DFT results

Formula	Functional	Remark	Result
Pbcn W2C(111) on Im-3m W(110)	r²SCAN+rVV10	-	work of separation 5.21 J/m²; shortest distance across 2.21 Å; contact potential -0.587 eV
InP(110)/SrF2(110) interface	r²SCAN+rVV10	-	work of separation 0.720 J/m²; shortest distance across 2.27 Å; interface dipole 2.01 eV
Mo(100)/SrSe(100) interface	r²SCAN+rVV10	this method failed a lab check: work of separation	work of separation 1.37 J/m²
monolayer PtS2 on PdBi2	r²SCAN+rVV10 with HSE06 band edges	this method failed a lab check: a barrier's change between two contacts, against spectra	electron barrier 0.610 eV; hole barrier 2.04 eV